Cs2CaCd2Se4 (space group C2/m), -2% biaxial strain in the (010) plane; PBEsol; softest optical mode frequency at q = 0 (negative if unstable) 46.13 cm⁻¹; average electronic part of the relative permittivity 5.545; orientationally averaged refractive index in the long-wavelength limit 2.355
hexagonal BaCd₃Se₄ (space group P6₃/mmc, No. 194); HSE06; density ρ 6.381 g/cm^3; mean NN distance 2.910 Å; a-axis lattice constant 4.171 Å; c lattice constant 27.30 Å; mean Cd-site bond distance (CN = 6) 2.877 Å
InAl3P2Sb2 (space group P-4m2); PBEsol; bulk modulus 63 GPa
beta-BaHfP₂O₈; PBEsol; formation energy from the elements -2.98 eV per atom